Calculated properties

Mg5Zr4 in I4/mmm, (100) surface, 9.8 Å film by r2SCAN+SOC -> work function 3.28 eV
Cu4In3Sn3Sb2 in Cm by MACE-MPA-0 (machine-learned potential) -> volume 23.2 Å³ per atom
H4 K2 Pt1 (100) surface in P4<sub>2</sub>/mnm, No. 136, 8.3 Å slab by HISS -> electron affinity 1.40 eV
SrMg2PtGe in I4mm by HSE06 hybrid DFT (remark: doubtful: it includes the strain energy of another functional's geometry) -> energy of formation -0.69 eV per atom
Ca4 Cl4 O1 S3 in C2, No. 5 by HSE06+D3 -> mean distance from O to its nearest neighbour 1.680 Å, mean distance from S to its nearest neighbour 1.934 Å
Y2Co3Ge in P63/mmc, (10-10) surface, 4.5 Å film by HSE06 hybrid DFT (remark: doubtful: it includes the strain energy of another functional's geometry) -> surface energy 0.30 J/m²
Al1 Mn3 V2 (101) surface in P4/mmm, No. 123, 8.2 Å slab by SOGGA (remark: doubtful) -> density of states within about 0.2 eV of the Fermi level 0.806 states/eV per atom, spin polarisation near the Fermi level -27.14 %, largest spin moment on one atom 3.528 μB
Mg4 Pt2 Y1 in P4<sub>2</sub>/mnm, No. 136, neutral Mg-on-Y antisite defect (Mg<sub>Y</sub>), 28-atom host supercell by r2SCAN meta-GGA -> density of states within about 0.4 eV of the Fermi level 0.439 states/eV per atom